Task: estimate the DFT-PBEsol result for a neutral Pb vacancy in Na2CdPb [F-43m] (32-atom cell, from the pure elements).
Answer: formation energy E_f 1.07 eV

Q: What does rSCAN give for a neutral missing N atom in NbTa2N3 [#155] (24-site supercell, all Δμ = 0 relative to the elemental phases) (remark: doubtful: it includes the strain energy of another functional's geometry)?
A: The formation energy E_f is 5.13 eV.

Task: estimate the DFT-PBEsol result for a neutral missing Ta atom in NbTaC [#156] (27-site supercell, all Δμ = 0 relative to the elemental phases).
Answer: formation energy E_f 5.24 eV

Q: What does r2SCAN+rVV10 give for a neutral missing Mo atom (site 2 of 4) in Mo4SSeTe6 [#156] (36-site supercell, all Δμ = 0 relative to the elemental phases)?
A: The formation energy E_f is 3.57 eV.